Computed values

Gd incorporated on the In sublattice in zincblende InP [F4̄3m, cubic] (neutral, 1e20 defects/cm³) was studied in PBEsol (partly with r²SCAN force constants) + T-matrix and Boltzmann transport (remark: the same calculation in r2SCAN missed its lab check), where its lattice thermal conductivity κ_L at 200 K equals 27.0 W/(m·K), its lattice thermal conductivity κ_L at 400 K equals 15.0 W/(m·K) and its lattice thermal conductivity κ_L at 600 K equals 10.2 W/(m·K).
Mo in an interstitial position in 4H-SiC [P6₃mc, hexagonal] (4H polytype, neutral, 1e20 defects/cm³, averaged over directions) was studied in r²SCAN + T-matrix and Boltzmann transport (remark: this method missed its lab check), where its lattice thermal conductivity κ_L at 200 K equals 231 W/(m·K), its lattice thermal conductivity κ_L at 400 K equals 109 W/(m·K) and its lattice thermal conductivity κ_L at 600 K equals 77.2 W/(m·K).
Mn incorporated on the Mg sublattice in MgO [Fm3̄m, cubic] (neutral, 5 unpaired electrons, 1e20 defects/cm³) was studied in PBEsol (partly with r²SCAN force constants) + T-matrix and Boltzmann transport (remark: the same calculation in r2SCAN missed its lab check; leaves out scattering by the defect's spin or reorientation), where its lattice thermal conductivity κ_L at 200 K equals 69.1 W/(m·K), its lattice thermal conductivity κ_L at 400 K equals 34.4 W/(m·K) and its lattice thermal conductivity κ_L at 600 K equals 22.0 W/(m·K).
Sn incorporated on the Ga sublattice in zincblende GaP (charge +1, no free-carrier scattering, 1e20 defects/cm³) was studied in HSE06 (partly with r²SCAN force constants) + T-matrix and Boltzmann transport (remark: the same calculation in r2SCAN missed its lab check on dopants that give free carriers; the defect's scattering is probably a little low), where its lattice thermal conductivity κ_L at 200 K equals 91.1 W/(m·K), its lattice thermal conductivity κ_L at 400 K equals 48.0 W/(m·K) and its lattice thermal conductivity κ_L at 600 K equals 33.0 W/(m·K).
Within PBEsol (partly with r²SCAN force constants) + T-matrix and Boltzmann transport, interstitial Ni in diamond cubic Si [Fd-3m] (neutral, 1e20 defects/cm³) (remark: the same calculation in r2SCAN missed its lab check; rough, as an atom is too loosely held to be harmonic) is found to have a lattice thermal conductivity κ_L at 200 K of 91.4 W/(m·K), a lattice thermal conductivity κ_L at 400 K of 49.3 W/(m·K) and a lattice thermal conductivity κ_L at 600 K of 34.6 W/(m·K).
Ge incorporated on the Sb sublattice in cubic GaSb (charge -1, no free-carrier scattering, 1e20 defects/cm³) was studied in HSE06 (partly with r²SCAN force constants) + T-matrix and Boltzmann transport (remark: the same calculation in r2SCAN missed its lab check on dopants that give free carriers; the defect's scattering is probably a little low), where its lattice thermal conductivity κ_L at 200 K equals 53.5 W/(m·K), its lattice thermal conductivity κ_L at 400 K equals 26.1 W/(m·K) and its lattice thermal conductivity κ_L at 600 K equals 16.6 W/(m·K).
S incorporated on the O sublattice in baddeleyite-type HfO₂ (threefold O site, neutral, S relaxed off the site, 1e20 defects/cm³, averaged over directions) was studied in HSE06 (partly with r²SCAN force constants) + T-matrix and Boltzmann transport (remark: the same calculation in r2SCAN missed its lab check; the host's anharmonic force constants fit less well than usual), where its lattice thermal conductivity κ_L at 200 K equals 16.4 W/(m·K), its lattice thermal conductivity κ_L at 400 K equals 8.42 W/(m·K) and its lattice thermal conductivity κ_L at 600 K equals 5.87 W/(m·K).
Within PBEsol (partly with r²SCAN force constants) + T-matrix and Boltzmann transport, Be incorporated on the Ga sublattice in cubic GaAs (charge -1, no free-carrier scattering, 1e20 defects/cm³) (remark: the same calculation in r2SCAN missed its lab check on dopants that give free carriers; the defect's scattering is probably a little low) is found to have a lattice thermal conductivity κ_L at 200 K of 43.6 W/(m·K), a lattice thermal conductivity κ_L at 400 K of 21.7 W/(m·K) and a lattice thermal conductivity κ_L at 600 K of 14.1 W/(m·K).
As incorporated on the Zn sublattice in ZnInGaO₄ [R3m, rhombohedral] (ordered model, charge +1, no free-carrier scattering, 1e20 defects/cm³, averaged over directions) was studied in r²SCAN + T-matrix and Boltzmann transport (remark: this method missed its lab check on dopants that give free carriers; the defect's scattering is probably a little low; the real, disordered material conducts heat much less well), where its lattice thermal conductivity κ_L at 200 K equals 26.9 W/(m·K), its lattice thermal conductivity κ_L at 400 K equals 13.2 W/(m·K) and its lattice thermal conductivity κ_L at 600 K equals 8.94 W/(m·K).
O incorporated on the P sublattice in zincblende AlP (charge +1, O relaxed off the site, no free-carrier scattering, 1e20 defects/cm³) was studied in PBEsol (partly with r²SCAN force constants) + T-matrix and Boltzmann transport (remark: the same calculation in r2SCAN missed its lab check on dopants that give free carriers; the defect's scattering is probably a little low), where its lattice thermal conductivity κ_L at 200 K equals 59.0 W/(m·K), its lattice thermal conductivity κ_L at 400 K equals 32.3 W/(m·K) and its lattice thermal conductivity κ_L at 600 K equals 22.8 W/(m·K).
Within HSE06 (partly with r²SCAN force constants) + T-matrix and Boltzmann transport, Li incorporated on the Al sublattice in alpha-Al₂O₃ (charge -2, no free-carrier scattering, 1e20 defects/cm³, averaged over directions) (remark: the same calculation in r2SCAN missed its lab check on dopants that give free carriers; the defect's scattering is probably a little low) is found to have a lattice thermal conductivity κ_L at 200 K of 61.0 W/(m·K), a lattice thermal conductivity κ_L at 400 K of 23.7 W/(m·K) and a lattice thermal conductivity κ_L at 600 K of 15.4 W/(m·K).
Within HSE06 (partly with r²SCAN force constants) + T-matrix and Boltzmann transport, a vacancy on O's site in beta-Ga₂O₃ [C2/m, monoclinic] (fourfold O site, charge +2, no free-carrier scattering, 1e20 defects/cm³, averaged over directions) (remark: the same calculation in r2SCAN missed its lab check on dopants that give free carriers; the defect's scattering is probably a little low; a lower structure may have been missed; this charge state may not be the stable one) is found to have a lattice thermal conductivity κ_L at 200 K of 20.5 W/(m·K), a lattice thermal conductivity κ_L at 400 K of 10.2 W/(m·K) and a lattice thermal conductivity κ_L at 600 K of 6.93 W/(m·K).
Within PBEsol (partly with r²SCAN force constants) + T-matrix and Boltzmann transport, P in an interstitial position in w-AlN (charge -1, no free-carrier scattering, 1e20 defects/cm³, averaged over directions) (remark: the same calculation in r2SCAN missed its lab check on dopants that give free carriers; the defect's scattering is probably a little low) is found to have a lattice thermal conductivity κ_L at 200 K of 102 W/(m·K), a lattice thermal conductivity κ_L at 400 K of 69.0 W/(m·K) and a lattice thermal conductivity κ_L at 600 K of 53.6 W/(m·K).
Within HSE06 (partly with r²SCAN force constants) + T-matrix and Boltzmann transport, a substitutional Sc atom in cubic diamond (C) (charge -1, no free-carrier scattering, 1e20 defects/cm³) (remark: the same calculation in r2SCAN missed its lab check on dopants that give free carriers; may not be converged in the phonon mesh; from a small supercell, whose images affect the defect strongly) is found to have a lattice thermal conductivity κ_L at 200 K of 679 W/(m·K), a lattice thermal conductivity κ_L at 400 K of 461 W/(m·K) and a lattice thermal conductivity κ_L at 600 K of 417 W/(m·K).
W incorporated on the In sublattice in cubic In₂O₃ (C2-symmetric In site, charge +3, no free-carrier scattering, 1e20 defects/cm³) was studied in r²SCAN + T-matrix and Boltzmann transport (remark: this method missed its lab check on dopants that give free carriers; the defect's scattering is probably a little low), where its lattice thermal conductivity κ_L at 200 K equals 16.5 W/(m·K), its lattice thermal conductivity κ_L at 400 K equals 8.15 W/(m·K) and its lattice thermal conductivity κ_L at 600 K equals 5.68 W/(m·K).
Se incorporated on the N sublattice in wurtzite GaN [P6₃mc, hexagonal] (charge +1, no free-carrier scattering, 1e20 defects/cm³, averaged over directions) was studied in PBEsol (partly with r²SCAN force constants) + T-matrix and Boltzmann transport (remark: the same calculation in r2SCAN missed its lab check on dopants that give free carriers; the defect's scattering is probably a little low), where its lattice thermal conductivity κ_L at 200 K equals 167 W/(m·K), its lattice thermal conductivity κ_L at 400 K equals 90.1 W/(m·K) and its lattice thermal conductivity κ_L at 600 K equals 63.7 W/(m·K).